Computed values

Formula; Symmetry; Case; Functional; Calculated Eg [eV]; expt.
AgInTe2 (silver indium ditelluride); Pmn21; -; r²SCAN; 0.00; AgInTe2 (chalcopyrite, I-42d): band gap 0.96 eV
LaYGeSe; R3m; (11-20) surface plane, 4.2 Å thick film; GGA-PBEsol; 0.39; -
BaAg2O2; I41/amd; -; HSE; 3.08; -
CaMgSi2P4; I-4; (100) surface plane, 15.8 Å thick film; r²SCAN; 0.95; -
Sb2AsTeS; C2/m; -; HSE06+D3(BJ); 0.46; -
Sc2GaF9; P-3m1; -; GGA-PBEsol; 6.48; -
CoPt2O6; -; (10-10) film, slab thickness of about 13 Å, indexed in the ordered cell, O atoms nearest the surface replaced with Se; BEEF-vdW; 0.00; -
Ca3Pd2Au; P4/mmm; (110) surface plane, 7.4 Å thick film; GGA-PBEsol; 0.00; -
CaBi2O4; C2/m; -; HSE; 2.98; -
PbZrF6 (lead hexafluorozirconate); Cmme; (110) surface plane, 15.6 Å thick film; HSE; 6.69; -
Ir12Sn3Ge; P-42m; -; r²SCAN; 0.00; -
Cs2AuBr7; I4/mmm; -; HSE; 2.28; -
Nb4Pt; Fmmm; (100) surface, 5.2 Å film; HSE; 0.00; -
Hg2Zn3S4Te; Cm; -; mBJ; 0.46; -
BaVF6; R-3m; (11-20) surface plane, 7.4 Å thick film; r2SCAN+rVV10; 0.82; -
BiGaSe3; P21/m; -; HSE; 1.04; -